We ran DFT (PBEsol) on InAlSSe2 (Cc, monoclinic) and found that its atomic volume is 25.9 Å3/atom.